baddeleyite-type HfO2, La_Hf–H_i center, μ_tot(q = +2) = 2 μB, μ_tot(q = +1) = 1 μB by DD-r2SCAN (remark: the same atoms are lower as another defect; the host also self-traps holes; from an extrapolated curve; such barriers missed their lab check, and real ones can be far lower) -> height of the crossing point above the initial-state minimum in the configuration coordinate diagram, hole capture at q = +1 0.04 eV, ΔE_b for h⁺ capture (Marcus), initial charge state +1 0.05 eV
strontium replacing hafnium paired with a vacancy of oxygen at the 180-degree domain wall on (010) in polar orthorhombic (Pca21) Hf0.5Zr0.5O2, unchanged tetragonal pattern, no offset of the polar layers, alternating (001) cation layers, defect complex of charge 0 at (0, 0, 0) and (0.25, -0.25, 0.25) in the nonpolar parent's unit cell, 3-coordinated O site, one complex per 53 Å² of domain wall by LDA on r2SCAN+rVV10 geometries (remark: not checked against measurements; the defect partly reverses its neighbours; the defect changes its form as the wall passes) -> magnitude of ΔE between the domains on either side of the wall 1.037 eV